Simulation summary

[r2SCAN+U] triclinic Gd₃CuO₆ [P1̄]: modulus of elasticity in shear = 58 GPa, modulus of elasticity = 153 GPa
[r2SCAN] tetragonal NaAlSe₂ [I4̄2d]: bulk modulus B = 32 GPa
[r2SCAN] cubic Pr₃SnC [Pm3̄m]: formation energy from the elements = -0.6 eV atom⁻¹
[HSE06, as a correction to r2SCAN+rVV10] half-Heusler TiPtSn(110) surface, against: CdTe: ionisation energy calculated with HSE06 = 4.87 eV, E_vac − EC (HSE06) = 3.56 eV
[r2SCAN+rVV10] tetragonal Zn₃BeO₄(103) surface [I4̄2m]: γ_surf = 1.7 J/m2
[a learned potential, on slabs that it relaxed and DFT didn't] tetragonal BaAu₂S₂ [I4₁/amd], face: (0 0 1): Wulff-averaged surface energy from slabs optimized by a machine learning interatomic potential without DFT relaxation = 0.57 J/m2, relative area of the predominant {hkl} family on the equilibrium crystal shape (ECS), from MLIP-optimized slabs without DFT reoptimization = 58 %, Wulff shape flatness (MLIP-relaxed slabs, no DFT relaxation) = 1.3, elongation of the equilibrium crystal shape from slabs relaxed with a machine-learned potential rather than DFT = 1, Wulff shape sphericity (MLIP-relaxed slabs, no DFT relaxation) = 0.91, {001} contribution to the surface area of the equilibrium crystal shape (ECS), from slabs optimized with an ML potential rather than DFT = 0.00 %
[r2SCAN] tetragonal Mg₄Zr [I4/mmm]: net magnetization = 0.0 μ_B/atom
[r2SCAN+rVV10] monoclinic C₄H₄N₂S₂(110) surface [P2₁/c]: γ_surf = 0.2 J/m2
[HSE06] monoclinic AgHg₂F₃ [C2/m]: computed energy band gap = 1.7 eV
[r2SCAN] CuMoO₄-III: formation energy from the elements = -1.6 eV atom⁻¹; vs experiment: formation enthalpy = -226.6 kcal/mol, or -1.638 eV/atom
[r2SCAN+rVV10] tetragonal Sc₃InS₆ [I4₁/amd]: formation energy from the elements = -1.8 eV atom⁻¹
[r2SCAN+rVV10] rhombohedral Na₃Ag₃W₂O₆F₆ [R3̄]: bulk modulus B = 62 GPa